{"compound": "Cs4Br3I", "space_group": "Cmmm", "method": "evGW@r²SCAN", "theoretical direct band gap [eV]": 7.178}
{"compound": "ZrGe2O6", "space_group": "P-31m, #162", "method": "HISS+SOC", "theoretical direct band gap [eV]": 6.440}